DFT results

crystal, space group, system, measured, functional, remark, result
ramsdellite-type titanium(IV) oxide, -, -, "TiO2 (phase not stated): refractive index 2.45 (at 4300 nm); TiO2 (rutile, P42/mnm): electronic permittivity 7 (single crystal, direction not clearly stated), size of the birefringence 0.287 (visible)", DFT-r2SCAN, -, optical dielectric constant 5.73; ionic part of the relative permittivity 48.2; real part of the refractive index 2.39; double refraction 0.421; sub-gap reflectivity R 0.169; high-frequency polarizability α_∞ 4.97 Å³ per formula unit
IrGeP, Pmn21, -, -, DFT-r2SCAN, "may be too low, without LO-TO splitting", frequency of the highest phonon mode 457 cm-1
Bi₂Ge₃Te₆, "R-3m, #166", -, -, HSE06 + spin-orbit coupling, -, σ_aa/τ at zero doping and T = 300 K 0.052 ×10¹⁸ per Ω m s; σ_aa/τ at zero doping and T = 600 K 1.0 ×10¹⁸ per Ω m s; σ_aa/τ at zero doping and T = 900 K 3.4 ×10¹⁸ per Ω m s
PtMgLa₂O₆, "R-3, #148", electrons in the conduction band, -, HSE06 + spin-orbit coupling, -, thermopower at 900 K for a doping level of 1e+18 cm⁻³ -775 μV K⁻¹; thermopower at 900 K for a doping level of 1e+19 cm⁻³ -576 μV K⁻¹; thermopower at 900 K for a doping level of 1e+20 cm⁻³ -378 μV K⁻¹; thermopower at 900 K for a doping level of 1e+21 cm⁻³ -185 μV K⁻¹
Ga₄InCuTe₈, "P-42m, #111", evaluated at temperature T = 300 K, -, r²SCAN+rVV10, -, cubic force at classical thermal amplitudes (% of harmonic) 20; percentage share of four-phonon interactions in the scattering of heat-conducting phonons 9; percentage of κ_lat carried by phonon coherences 2
Ba4Au3Si20, Pm-3n, -, -, DFT-r2SCAN, -, avg. on-site spring constant k of Ba 50 N/m; avg. on-site spring constant k of Au 121 N/m; avg. on-site spring constant k of Si 160 N/m
ZnBa₂TeO₆, "R-3m, #166", electrons in the conduction band, -, r²SCAN + spin-orbit coupling, -, thermopower at 300 K for a doping level of 1e+18 cm⁻³ -377 μV K⁻¹; thermopower at 300 K for a doping level of 1e+19 cm⁻³ -189 μV K⁻¹; thermopower at 300 K for a doping level of 1e+20 cm⁻³ -60 μV K⁻¹
Mg₃CaO₄, "Cmmm, #65", evaluated at temperature T = 300 K, -, DFT-r2SCAN, -, lattice component of thermal conductivity (κ_l) 14 W/m-K; isotopically pure lattice thermal conductivity 15 W/m-K; κ_ph with boundary scattering for 100 nm grains 10 W/m-K; phonon thermal diffusivity D_ph 4.7 mm²/s; isochoric heat capacity per unit volume 3.08 MJ/(m³ K); heat-capacity-weighted mean anharmonic linewidth relative to frequency (%) 1.9
ZnCaGe, "P-6m2, #187", -, -, r²SCAN + spin-orbit coupling, "The undoped crystal's own electrons and holes change the coefficient by 10 μV/K or more up to 10²¹ per cm³ at 300 K, up to 10²¹ at 600 K and up to 10²¹ at 900 K, and the second set's often at heavier doping and lower temperature too. Those values, of which some even have their sign reversed, hang on the overlap, and on giving electrons and holes the same relaxation time. r2SCAN can close a real gap. HSE06 gives these bands no gap", intrinsic carrier conc. (T = 300 K) 8.1e+20 cm^-3; intrinsic carrier conc. (T = 600 K) 8.6e+20 cm^-3; intrinsic carrier conc. (T = 900 K) 9.4e+20 cm^-3
rhombohedral calcium monouranate, -, -, -, DFT-r2SCAN, -, "calculated direct gap E_g,dir with spin-orbit coupling included 2.54 eV"
InGa3N4, Cm, -, -, DFT-r2SCAN, -, Fröhlich effective mass for holes 1.2 m_0; Fröhlich-model mass m* of conduction electrons 0.14 m_0
Mn₂Ta, "P6₃/mmc, #194", -, -, DFT-r2SCAN, "In frozen waves, with the same functional and other k-points, the mode nearest to the one at 90 cm⁻¹ lies at 102, so that frequency is doubtful", pressure coefficient of the highest-frequency mode 3.1 cm-1/GPa; Grüneisen constant of the highest-frequency vibration 1.03; minimum phonon Gruneisen parameter with a low-frequency cutoff of 50 cm-1 0.0; elastic bulk modulus 118 GPa
Y₄C₃, "I-43d, #220", -, -, DFT-r2SCAN, -, largest linear electro-optic coefficient 8.39 pm/V; (n³r)_max 427 pm/V; max. EO figure of merit n³r/ε_r (ε_r parallel to the field) 5.23 pm/V; real part of the refractive index 3.706
Er₂OS₂, "P2₁/c, #14", -, -, DFT-r2SCAN, -, avg. on-site spring constant k of Er 178 N/m; avg. on-site spring constant k of O 182 N/m; avg. on-site spring constant k of S 117 N/m
AlSc₂F₉, "P-3m1, #164", p-type carriers, -, HSE06 + spin-orbit coupling, -, largest ratio of power factor to scattering time at 300 K 35 ×10¹⁰ W/(m K² s); largest ratio of power factor to scattering time at 600 K 46 ×10¹⁰ W/(m K² s); largest ratio of power factor to scattering time at 900 K 49 ×10¹⁰ W/(m K² s)
Na₂Er₂O₇B₂, "P2₁/c, #14", -, -, DFT-r2SCAN, -, vibrational free energy at 50 K 83 meV/atom; vibrational free energy at 100 K 81 meV/atom; vibrational free energy at 200 K 72 meV/atom; vibrational free energy at 298 K 55 meV/atom; vibrational free energy at 600 K -28 meV/atom; vibrational free energy at 1000 K -191 meV/atom